Ca3Mg2Zn2 (C2/m) by r2SCAN meta-GGA → reflectance (450 nm) 70 %, reflectance (550 nm) 77 %, reflectance (633 nm) 80 %, reflectance (650 nm) 80 %
W2Rh9Ga (P4/mmm) by r2SCAN meta-GGA → reflectance (450 nm) 71 %, reflectance (550 nm) 69 %, reflectance (633 nm) 64 %, reflectance (650 nm) 63 %
Mg5Ag4Ge (P4/mmm) by r2SCAN meta-GGA → reflectance (450 nm) 80 %, reflectance (550 nm) 83 %, reflectance (633 nm) 76 %, reflectance (650 nm) 75 %
La8GeAs3Te4 (R-3m) by r2SCAN+rVV10 → reflectance (450 nm) 31 %, reflectance (550 nm) 29 %, reflectance (633 nm) 23 %, reflectance (650 nm) 24 %
SrScPt2 (P4/mmm) by r2SCAN meta-GGA → reflectance (450 nm) 40 %, reflectance (550 nm) 55 %, reflectance (633 nm) 59 %, reflectance (650 nm) 60 %
Pu2TcAu (P4/mmm) by r2SCAN meta-GGA → reflectance (450 nm) 60 %, reflectance (550 nm) 59 %, reflectance (633 nm) 60 %, reflectance (650 nm) 60 %
Zr5Al11 (P4mm) by r2SCAN meta-GGA → reflectance (450 nm) 53 %, reflectance (550 nm) 55 %, reflectance (633 nm) 56 %, reflectance (650 nm) 56 %
Y2RuSi (P21/m) by r2SCAN meta-GGA → reflectance (450 nm) 54 %, reflectance (550 nm) 51 %, reflectance (633 nm) 54 %, reflectance (650 nm) 55 %
Cu6Ga6Sn (Immm) by r2SCAN meta-GGA → reflectance (450 nm) 75 %, reflectance (550 nm) 77 %, reflectance (633 nm) 76 %, reflectance (650 nm) 77 %
Zr3Ti2Sn3 (P63/mcm) by r2SCAN meta-GGA → reflectance (450 nm) 47 %, reflectance (550 nm) 54 %, reflectance (633 nm) 56 %, reflectance (650 nm) 56 %
L21 HoAu2In by r2SCAN meta-GGA → reflectance (450 nm) 54 %, reflectance (550 nm) 77 %, reflectance (633 nm) 81 %, reflectance (650 nm) 82 %
Ba2MgPd3Sn4 (P-4m2) by r2SCAN meta-GGA → reflectance (450 nm) 28 %, reflectance (550 nm) 54 %, reflectance (633 nm) 61 %, reflectance (650 nm) 61 %
Er2Ni2Pb (Cmmm) by r2SCAN meta-GGA → reflectance (450 nm) 53 %, reflectance (550 nm) 49 %, reflectance (633 nm) 54 %, reflectance (650 nm) 55 %
BaAu5 (P6/mmm) by r2SCAN meta-GGA → reflectance (450 nm) 44 %, reflectance (550 nm) 55 %, reflectance (633 nm) 61 %, reflectance (650 nm) 61 %
Ca2Ir3AlSi4 (P-4m2) by r2SCAN meta-GGA → reflectance (450 nm) 40 %, reflectance (550 nm) 55 %, reflectance (633 nm) 65 %, reflectance (650 nm) 66 %
Sc4Rh2CuAg (R-3m) by r2SCAN meta-GGA → reflectance (450 nm) 32 %, reflectance (550 nm) 42 %, reflectance (633 nm) 46 %, reflectance (650 nm) 46 %
Mg3PdAl3Sn2 (P-62m) by r2SCAN meta-GGA → reflectance (450 nm) 65 %, reflectance (550 nm) 61 %, reflectance (633 nm) 69 %, reflectance (650 nm) 70 %
AgZn4 (Immm) by r2SCAN meta-GGA → reflectance (450 nm) 77 %, reflectance (550 nm) 82 %, reflectance (633 nm) 84 %, reflectance (650 nm) 84 %
CrNi2Pd (P4/mmm) by r2SCAN meta-GGA → reflectance (450 nm) 64 %, reflectance (550 nm) 68 %, reflectance (633 nm) 68 %, reflectance (650 nm) 68 %
La3AgIn12 (P4/mmm) by r2SCAN meta-GGA → reflectance (450 nm) 71 %, reflectance (550 nm) 73 %, reflectance (633 nm) 76 %, reflectance (650 nm) 76 %
Mg2Ir2Zn (P4/mbm) by r2SCAN meta-GGA → reflectance (450 nm) 50 %, reflectance (550 nm) 60 %, reflectance (633 nm) 59 %, reflectance (650 nm) 57 %
Ti3WRh2 (P4/mmm) by r2SCAN meta-GGA → reflectance (450 nm) 48 %, reflectance (550 nm) 54 %, reflectance (633 nm) 60 %, reflectance (650 nm) 61 %
Sc6NiRu (I4/mmm) by r2SCAN meta-GGA → reflectance (450 nm) 44 %, reflectance (550 nm) 42 %, reflectance (633 nm) 47 %, reflectance (650 nm) 47 %
LaNiZn3 (Cmcm) by r2SCAN meta-GGA → reflectance (450 nm) 60 %, reflectance (550 nm) 57 %, reflectance (633 nm) 59 %, reflectance (650 nm) 60 %